DFT results

1. GaScN2 in #129, cell parameters taken from ScInN2: DFT (r2SCAN) nearest-neighbor distance averaged over all atoms 2.131 Å, mean distance d_avg of the 6 nearest atoms from the Ga site 2.240 Å
2. Co4Zn in I4/m, at 12 GPa: DFT (r2SCAN) (remark: without LO-TO splitting) maximum zone-center phonon frequency (no LO-TO splitting) 299 cm⁻¹
3. Sc2YLaGe2O10 in #5: DFT (r2SCAN) direction-averaged hole mass mh (harmonic mean) 1.147 m_0, highest zone-center phonon frequency of the computed cell 804.0 cm⁻¹
4. bromargyrite (AgBr): DFT (r2SCAN) static dielectric constant κ 12.4 [lab value: static permittivity 13.1 (rock-salt, at 1 MHz)]
5. Pb2Cu2ScCa in #164: r2SCAN+SOC V/N 22.0 Å^3/atom
6. SiGeO4 in #30: N12-SX theoretical direct band gap 5.902 eV
7. KAg2SbSe3S in Cm: DFT-PBEsol (remark: without LO-TO splitting) maximum zone-center phonon frequency (no LO-TO splitting) 341 cm⁻¹
8. Ga3Cu2Sr in #191: DFT (r2SCAN) phonon-induced electrical resistivity parallel to the basal plane at room temperature 13.05 micro-ohm cm, c-axis electron-phonon resistivity at room temperature 9.943 micro-ohm cm, electron-phonon coupling constant λ 0.378, average distance an electron travels between collisions at room temperature 11.67 nm